{"compound": "gas-phase reaction SiF3(NHtBu) → SiF3 + NHtBu", "method": "a collision-limit estimate on ωB97M-V//PBE0-D3(BJ)", "remark": "not checked against measurements", "log10(k∞,max/s⁻¹) at 200 °C": -33.5, "log10(k∞,max/s⁻¹) at 300 °C": -24.2, "log10(k∞,max/s⁻¹) at 400 °C": -17.7}
{"compound": "gas-phase reaction AlCl2(NH2) → AlCl2 + NH2", "method": "a collision-limit estimate on PBE0-D3(BJ)", "remark": "not checked against measurements", "log10(k∞,max/s⁻¹) at 200 °C": -28.9, "log10(k∞,max/s⁻¹) at 300 °C": -20.7, "log10(k∞,max/s⁻¹) at 400 °C": -14.9}